When tetragonal Cu2GaBSe4 [I-4] is calculated with PBE0 (remark: doubtful: it includes the strain energy of another functional's geometry), the energy of mixing from CuGaSe2 and CuBSe2 in the I-42d structure is 9.282 meV/atom.